Simulation summary

α-quartz silicon(IV) oxide, (Ge_Si + C_O) complex, charge -1, spin 1/2, about C1 symmetry, nucleus: O with 2 Si at 1.60 to 1.65 Å, 2.81 Å from the atom with the most spin | r2SCAN on HSE06 geometries (remark: in a test radical the isotropic part was over 25% off the all-electron value) | isotropic ¹⁷O hyperfine coupling a: -9.03 MHz | axial ¹⁷O hyperfine coupling b (A∥ = a + 2b): -5.63 MHz
m-hafnium(IV) oxide, (N_O + N_O) complex, charge +3, spin 1/2, on the O site with 3 Hf at a mean 2.08 Å and the O site with 3 Hf at a mean 2.08 Å, about C1 symmetry, nucleus: O with 4 Hf at 2.14 to 2.24 Å, 2.6 Å from the atom with the most spin | r2SCAN on HSE06 geometries (remark: in a test radical the isotropic part was over 25% off the all-electron value) | isotropic ¹⁷O hyperfine coupling a: -3.68 MHz | axial ¹⁷O hyperfine coupling b (A∥ = a + 2b): -1.61 MHz